First-principles data

LAK on r2SCAN geometries run on amorphous InGaZnO4 with a low mass density of 5.24 g cm⁻³, O atom (bonded to 1 In, 1 Ga and 1 Zn at 1.80 to 2.11 Å), quenched, defect-free, sample ID 4 (remark: such values missed their lab check; a learned potential made the glass) finished: nuclear quadrupole coupling constant C_Q of ¹⁷O = 4.31 MHz